Calculated properties

With r²SCAN, we obtain for orthorhombic Sc₅InGa₆ [No. 71] a gallium 4s occupation number per atom of 1.2, a mean energy of the filled gallium 4s states measured from the Fermi level of -6.34 eV, a gallium 4p occupation number per atom of 2.3 and a mean energy of the filled gallium 4p states measured from the Fermi level of -2.70 eV.
With r²SCAN, we obtain for monoclinic GdY₃Au₄ [No. 6] a gadolinium 5d occupation number per atom of 2.2, a mean energy of the filled gadolinium 5d states measured from the Fermi level of -2.44 eV, a gadolinium 4f occupation number per atom of 7.1, a mean energy of the filled gadolinium 4f states measured from the Fermi level of -5.74 eV, an yttrium 4d occupation number per atom of 2.1 and a mean energy of the filled yttrium 4d states measured from the Fermi level of -2.42 eV.